Calculated properties

tetragonal RuPdGa$_2$ (P4/mmm), (110)-oriented surface, 8.6 Å thick layer / r2SCAN+SOC / surface energy per unit area 1.41 J m⁻²
Rh2NiAl (Fm-3m) / BEEF-vdW / DOS near E$_F$ (about ±0.4 eV) 0.937 states/eV per atom / spin polarization around the Fermi energy -45.73 % / maximum atom-resolved spin moment 0.847 μ_B
tetragonal Zn$_4$Se$_2$STe (I-42m) / DD-r2SCANH / theoretical E$_{gap}$ 2.75 eV
orthorhombic Ba$_2$Pd$_3$Ga$_4$Sn (C222), Sr substituting for Ba, on 1 of 6 sublattice sites / r2SCAN / DOS near E$_F$ (about ±0.4 eV) 0.483 states/eV per atom
hexagonal Cr$_4$InAlC$_2$ (P-6m2), neutral C antisite on the Al site, 32-atom cell, μ$_i$ = μ$_i$(pure element) / r2SCAN (remark: doubtful: the cells may be in different spin or electronic states, so their differences needn't come from the stated change) / formation energy 2.38 eV
HfB$_2$, (10-11) film, roughly 15 Å in thickness, outermost Hf sites occupied by Ti / r2SCAN / vacuum work function 4.68 eV
Hf5ZrVSb2 (Amm2) / PBEsol+DMFT / theoretical E$_{gap}$ 0.00 eV
monoclinic CaLaAgTe$_3$ (P2$_1$/m) / MACE-MPA-0+D3(BJ) (machine-learned potential) / ΔE$_f$ -1.25 eV/atom